First-principles data

Calculations on a neutral As antisite on the In site (As_In) in zinc-blende indium arsenide [F-43m, #216] (32-atom simulation cell, As-rich chemical potentials) with PBE+D3 yield a formation energy of 1.00 eV.
Calculations on a neutral Ta antisite on the Nb site (Ta_Nb) in Y2TaNbO8 [C2, #5] (48-atom supercell, elemental reference states) with MACE-MPA-0 (machine-learned potential) yield a formation energy of -0.95 eV.
With SCAN, we obtain for a neutral Pd monovacancy (V_Pd) (next to 4 Se) in Pd2TeSe3 [P2_1, #4] (24-atom supercell, elemental reference states) (remark: doubtful: it includes the strain energy of another functional's geometry) a formation energy of 2.18 eV.
With MACE-MPA-0 (machine-learned potential), we obtain for neutral interstitial Li (Li_i) in GaAl3N4 [P-42m, #111] ((001) biaxial strain ε = -3%, 32-atom cell, relative to the pure elements) a formation energy of 1.31 eV.
With PET-OMat-S (machine-learned potential), we obtain for a neutral Nb interstitial in NbAs2 [C2/m] (36-atom cell, As-rich) a formation energy of 2.89 eV.
With MACE-MPA-0 (machine-learned potential), we obtain for a neutral S antisite on the Zr site (S_Zr) in a sheet of zirconium disulfide (-0.75% in-plane biaxial strain, 36-atom supercell, S-rich conditions) a formation energy of 1.82 eV.
Calculations on the neutral N self-interstitial (N_i) in InGa3Al2N6 [Cm, #8] (24-atom supercell, elemental reference states) with LDA (remark: doubtful: it includes the strain energy of another functional's geometry) yield a formation energy of 2.95 eV.
Calculations on a neutral P vacancy (next to 1 Cd, 4 Li and 3 Zn) in Li2CdZnP2 [R3m] (24-atom cell, from the pure elements) with PET-OMat-S (machine-learned potential) yield a formation energy of 2.53 eV.